vdW-DF-cx gives Sr₂Ni₃ [No. 164] a density of states within about 0.2 eV of the Fermi level of 0.888 states/eV per atom.
r²SCAN gives the Pb₄Cd₂Se₅Te (101̄0) surface [No. 164] (thickness t = 11.0 Å) an electron affinity of 4.3 eV.